DFT results

## W2Mo2SeTe7 (P3m1), -3% biaxial strain in the (0001) plane, other dimensions held
HSE06@PBE results
calculated band gap: 0.88 eV

## zinc-blende BeSe, +4.5% [110]/[001] shear strain
GW (G₀W₀@PBE) results
calculated band gap: 3.51 eV
experiment: unstrained BeSe (F-43m): band gap = 4.2 eV

## HfZrTi2Mo2N6 (Pm), +1% biaxial strain in the (001) plane
DFT-PBE results
calculated band gap: 0.00 eV

## 2H-CuAlO₂
DFT-HSE06 results
calculated band gap: 3.73 eV

## TaTi₂VSi₄ (Pmmm, orthorhombic), biaxial ε∥ = -3.6%, (001) plane
DFT-r2SCAN results
calculated band gap: 0.00 eV

## MgCd₃Zn₂O₆ (P3m1, trigonal)
HSE06@PBE results
calculated band gap: 1.40 eV

## hexagonal CdS, biaxial ε∥ = -0.75%, (0001) plane
DFT-r2SCAN results
calculated band gap: 1.52 eV
experiment: unstrained CdS (P63mc): band gap = 2.4 eV (bulk)

## GaAl₃P₂As₂ (Pm, monoclinic), biaxial ε∥ = +1%, (001) plane
DFT-PBE results
calculated band gap: 1.48 eV

## Sn3GeSi2 (P3m1), +1% biaxial strain in the (10-10) plane, other dimensions held
HSE03 results
remark: doubtful: the gap is so narrow that the bands may be crossed or inverted
calculated band gap: 0.07 eV

## MgF2 (Imma), started as C2/m
DFT-PBEsol results
calculated band gap: 6.43 eV
experiment: MgF2 (P42/mnm): band gap = 12.2 eV

## TaNb₂P₃ (I4/mmm, tetragonal), under 4 GPa
LAK results
calculated band gap: 0.00 eV

## zinc-blende CdSe (F-43m, cubic)
GW (G₀W₀@PBEsol) results
calculated band gap: 1.21 eV
experiment: band gap = 1.7 eV (sphalerite, 300 K, direct)

## C, sheet, +0.8% biaxial strain in its plane
DFT-r2SCAN results
calculated band gap: 0.00 eV

## Cr₂Se₃ (R-3, rhombohedral), uniaxially strained by +1.5% along [0001]
DFT-PBEsol results
calculated band gap: 0.00 eV

## HfSnSe₄ (P-3m1, trigonal), biaxial ε∥ = -0.8%, (0001) plane
HSE06@PBE results
calculated band gap: 0.97 eV

## Y3Sc2InN6 (P3m1)
DFT-HSE06 results
calculated band gap: 1.44 eV

## Sn₃GeO₄ (Cm, monoclinic), uniaxially strained by +2% along [001]
HSE06@PBE results
calculated band gap: 1.03 eV

## Mo₃S₄Se₂ (P3m1, trigonal), in the unit cell of Hf₃S₄Se₂
DFT (LDA) results
calculated band gap: 0.00 eV

## GeSi₇ (R3m, rhombohedral), in the unit cell of SnSi₇
DFT-PBE results
calculated band gap: 0.67 eV

## Sn₃SiO₈ (R-3, rhombohedral), biaxial ε∥ = -1%, (0001) plane
DFT-PBEsol results
calculated band gap: 1.42 eV

## BiSbO4 (P21/c), -4.5% biaxial strain in the (001) plane, other dimensions held
GLLB-SC results
calculated band gap: 3.00 eV

## BP (P6₃/mmc, hexagonal)
optB88-vdW results
remark: doubtful: the gap is so narrow that the bands may be crossed or inverted
calculated band gap: 0.13 eV
experiment: BP (F-43m): band gap = 2.1 eV

## Cs₂AuSbCl₆ (P4/mmm, tetragonal)
DFT (LDA) results
calculated band gap: 0.00 eV

## InGaZnO₄ (R3m, rhombohedral), (0001)-plane biaxial strain: +1.5%, cell clamped out of plane
PBE+D3(BJ) results
calculated band gap: 0.99 eV
experiment: unstrained InGaZnO4 (R-3m): band gap = 3.5 eV (single crystal)